compound & symmetry & functional & result & lab value \\
\hline
BeCl4LiRb & No. 40 & PBE & ρ$_{calc}$ 2.09 g/cm3; decomposition energy ΔE$_{d}$ (compound minus competing phases) -4 meV/atom; cohesive energy (E$_{coh}$) 3.47 eV per atom & - \\
K2Ga3Te4 & C2/m & r²SCAN & ρ$_{calc}$ 4.27 g/cm3; cohesive energy (E$_{coh}$) 2.89 eV per atom & - \\
Cs$_{2}$HNa & R$\bar{3}$m & r2SCAN+rVV10 & ρ$_{calc}$ 2.50 g/cm3 & - \\
BBeLiO$_{3}$ & P2$_{1}$ & r²SCAN & ρ$_{calc}$ 2.91 g/cm3; decomposition energy ΔE$_{d}$ (compound minus competing phases) -2 meV/atom; cohesive energy (E$_{coh}$) 6.05 eV per atom & - \\
Au$_{5}$Rb$_{4}$ & Pmmm & r²SCAN & ρ$_{calc}$ 7.54 g/cm3; decomposition energy ΔE$_{d}$ (compound minus competing phases) 24 meV/atom; cohesive energy (E$_{coh}$) 2.54 eV per atom; N(E$_{F}$) 0.21 per eV per atom & - \\
TmScPt2 & Fm-3m & PBE & ρ$_{calc}$ 13.00 g/cm3; decomposition energy ΔE$_{d}$ (compound minus competing phases) 44 meV/atom; N(E$_{F}$) 0.56 per eV per atom & - \\
O$_{6}$TeW & P2$_{1}$/c & r²SCAN & ρ$_{calc}$ 6.86 g/cm3; cohesive energy (E$_{coh}$) 5.01 eV per atom & - \\
BaF2 & P63mc & PBE & ρ$_{calc}$ 4.82 g/cm3; decomposition energy ΔE$_{d}$ (compound minus competing phases) 92 meV/atom; cohesive energy (E$_{coh}$) 5.20 eV per atom & BaF2 (Fm-3m): cohesive energy 366.7 kcal/mol, or 5.301 eV per atom; BaF2 (fluorite, Fm-3m): density 4.89 g/cm³ (single crystal) \\
LiSbSr & Pnma & r2SCAN+rVV10 & ρ$_{calc}$ 4.41 g/cm3; decomposition energy ΔE$_{d}$ (compound minus competing phases) -86 meV/atom; cohesive energy (E$_{coh}$) 3.26 eV per atom & - \\
Ba$_{5}$HSb$_{3}$ & P6$_{3}$/mcm & PBE & ρ$_{calc}$ 5.17 g/cm3; decomposition energy ΔE$_{d}$ (compound minus competing phases) -24 meV/atom; cohesive energy (E$_{coh}$) 3.19 eV per atom & - \\
MnFe2S4 & I-4 & PBE & ρ$_{calc}$ 3.36 g/cm3; decomposition energy ΔE$_{d}$ (compound minus competing phases) 165 meV/atom; cohesive energy (E$_{coh}$) 4.10 eV per atom; N(E$_{F}$) 0.16 per eV per atom & - \\
Ir$_{3}$Nb$_{5}$ & P6$_{3}$/mcm & r²SCAN & ρ$_{calc}$ 12.58 g/cm3; decomposition energy ΔE$_{d}$ (compound minus competing phases) 118 meV/atom; cohesive energy (E$_{coh}$) 7.11 eV per atom; N(E$_{F}$) 0.93 per eV per atom & - \\
EuPtCd2 & Cmcm & r²SCAN & ρ$_{calc}$ 10.34 g/cm3; decomposition energy ΔE$_{d}$ (compound minus competing phases) -22 meV/atom; cohesive energy (E$_{coh}$) 3.16 eV per atom; N(E$_{F}$) 0.65 per eV per atom & - \\
F$_{4}$KMo & Fdd2 & r²SCAN & ρ$_{calc}$ 3.92 g/cm3; decomposition energy ΔE$_{d}$ (compound minus competing phases) 96 meV/atom; cohesive energy (E$_{coh}$) 4.38 eV per atom & - \\
InN & P6$_{3}$/mmc & r²SCAN & ρ$_{calc}$ 8.32 g/cm3; decomposition energy ΔE$_{d}$ (compound minus competing phases) 452 meV/atom; cohesive energy (E$_{coh}$) 3.24 eV per atom; N(E$_{F}$) 0.15 per eV per atom & InN (P63mc): density 6.88 g/cm³, cohesive energy 3.86 eV per atom (heats of formation) \\
Ag3SI & R3 & PBE & ρ$_{calc}$ 6.65 g/cm3; decomposition energy ΔE$_{d}$ (compound minus competing phases) 60 meV/atom; cohesive energy (E$_{coh}$) 2.48 eV per atom & Ag3SI (β, Pm-3m): density 6.86 g/cm³ (single crystal, measured density) \\